Computed values

| Crystal | Symmetry | Theory | Remark | Lowest optical-branch frequency at the BZ center (negative for an imaginary mode) [cm^-1] |
|---|---|---|---|---|
| rhombohedral TaIr3 | No. 166 | SevenNet-0 (machine-learned potential) | - | 54.56 |
| Cd4HgSeTe4 | Cm | GGA-PBEsol | doubtful: it relaxed to a cell whose proportions differ from the given one's by over 8% | 18.17 |
| tetragonal CaRuP | No. 129 | GGA-PBEsol | - | 158.8 |
| YNi2Al2 | I4/mmm | PET-OMat-S (machine-learned potential) | - | 131.3 |
| orthorhombic GaTaO4 | No. 60 | MACE-MPA-0 (machine-learned potential) | - | 79.88 |
| Zr6Ru5Pd | Immm | PET-MAD-S 1.6 (machine-learned potential) | - | 83.85 |
| trigonal V2Ru | No. 164 | GGA-PBEsol | - | 205.5 |
| cubic CoPTe | No. 198 | PET-OMat-S (machine-learned potential) | - | 108.2 |
| tetragonal Co4PdAl5 | No. 123 | GGA-PBEsol | - | 82.43 |
| orthorhombic SrMgPtGa2 | No. 44 | MACE-MPA-0 (machine-learned potential) | - | 71.94 |
| tetragonal Hf3FeRh2 | No. 123 | GGA-PBEsol | - | 60.80 |
| orthorhombic Sr2SiO4 | No. 70 | MACE-MPA-0 (machine-learned potential) | - | 71.47 |
| VTa2NbC4 | R3m | GGA-PBEsol | - | 93.51 |
| Mg2In7 | P-31m | GGA-PBEsol | - | 33.33 |
| tetragonal WFePt2 | No. 123 | GGA-PBEsol | - | 93.39 |
| orthorhombic Fe2Pd7 | No. 69 | GGA-PBEsol | - | 108.8 |